{"formula": "ScTaGe", "sg": "P4/nmm, #129", "xc": "r²SCAN", "shear modulus [GPa]": 52.6, "Young's modulus [GPa]": 139, "Poisson ratio": 0.32, "density [g/cm³]": 8.72, "hydrostatic bulk modulus [GPa]": 127, "universal anisotropy index": 5.9}